DFT-r2SCAN run on Fe5Si2B(101) surface (I4/mcm) finished: surface energy = 1.93 J/m^2
DFT-r2SCAN run on BeB2O4 (Pc) finished: net spin moment = 0.00 μB/atom
DFT-r2SCAN run on AuPtDy (Cmcm) finished: volume = 20.0 A^3/atom
r2SCAN+rVV10 run on VSr2O4F (P21/c) finished: formation energy per atom = -3.37 eV/atom
DFT-PBEsol run on SnInV6(211) surface (Pm-3) finished: surface energy = 2.02 J/m^2
r2SCAN+U+rVV10 run on VAsO4F (P212121) finished: volumetric mass density = 3.69 g cm⁻³, energy above the convex hull of competing phases = 11 meV per atom
r2SCAN+rVV10 run on SnAlGaMgAs4 (I-4) finished: volumetric mass density = 4.51 g cm⁻³, energy above the convex hull of competing phases = 20 meV per atom, atomisation energy per atom = 3.48 eV/atom
DFT-r2SCAN run on Mo4Nb4Sr3Na2K3O24 (P-43m) finished: maximum on-site magnetic moment = 0.56 μB, μ_0M_s = 0.00 T, absolute spin polarisation at the Fermi level = 0.00 %, E(lowest non-FM order) − E(FM) = -34 meV per magnetic atom
DFT-r2SCAN run on PdGa2O3 (Cm) finished: volume = 11.3 A^3/atom
r2SCAN+rVV10 run on GaTh2As(100) surface (I41/amd) finished: work function φ = 3.73 eV
DFT-r2SCAN run on LiLuScTaO6 (Pm) finished: volume = 12.2 A^3/atom
DFT-r2SCAN run on Mg3N2 (Ia-3) finished: volume = 12.2 A^3/atom